Crystal	Symmetry	System	Method	Result
wurtz-stannite Ag₂GeHgS₄ (110) surface	Pmn2₁, #31	-	r²SCAN	surface energy 0.21 J/m²
D022 tantalum trialuminide (001) surface	-	sites: 2	the study of adsorption in the RPA (on RPBE's orbitals and structures)	energy of CO on one atom less that at its best other site, in the RPA -0.15 eV
N₃ScY₂	P3̄m1, #164	-	HSE	calculated least direct gap 1.63 eV; density 5.45 g/cm³; energy above competing phases 52 meV/atom
Ni₄ScZn (111) surface	F4̄3m, #216	ISPIN = 1	r²SCAN	surface energy 2.06 J/m²
Bi₂ILaO₄	P4/mmm, #123	-	HSE	calculated least direct gap 2.42 eV; calculated band gap with spin-orbit coupling 1.58 eV
Ag₂AlGaS₄	I4̄, #82	-	HSE	volume 21.6 Å³ per atom
Ti4GaN2	P63/mmc	(10-12) surface	r²SCAN	surface energy 2.07 J/m²
strontium nitrate (110) surface	Pa3̄, #205	-	r²SCAN	surface energy 0.31 J/m²
Cu₂MgSiTe₄ (102) surface	I4̄2m, #121	-	GGA-PBEsol	surface energy 0.40 J/m²
Au₃In₄K	P4/mmm, #123	-	r²SCAN	shear modulus 14 GPa; Young's modulus 39 GPa
Bi₃MnRh	Cmmm, #65	-	r²SCAN	largest atomic moment 4.24 μB; magnetisation 0.00 T; size of the spin polarisation at Fermi level 0.00 %; lead of parallel spins over the best other order -25 meV per magnetic atom
double perovskite Ba₂MoNiO₆ (111) surface	-	-	r2SCAN+U+rVV10	surface energy 1.29 J/m²